When substitutional Nb (NbSi) in Si (q = -1, spin state 2S = 2) is calculated with r2SCAN, the Nb off-centering distance d$_{off}$ is 0.00 Å.

We ran ωB97M-V with measured sublimation enthalpies on the reaction 2 WOF4(g) + 3 SiCl4(g) + 6 H2(g) → W(s) + WO2F2(g) + 3 SiF2(g) + 12 HCl(g) (remark: this method missed its lab check) and found that its change in enthalpy on reaction, ΔH, at 298 K is 8.59 eV.